Computed values

crystal; system; theory; remark; log10 of the equilibrium fractional coverage of the molecular (non-dissociated) precursor state at 250 °C, ignoring its reactions
amorphous SiO2 with 4.1 OH per nm²; "(cyclopentadienyl)tris(dimethylamido)hafnium adsorbed on a full inhibitor layer of benzotriazole (bound by benzotriazole + OH* → C6H4N3* + H2O; 2.1 per nm²), 1.45 nm² cell, gas at 10 Pa"; transition-state theory on rev-vdW-DF2//r2SCAN+rVV10; "not checked against measurements; one patch of a glass that a learned potential made; the slab has a lower form; with estimated vibrations"; -7.4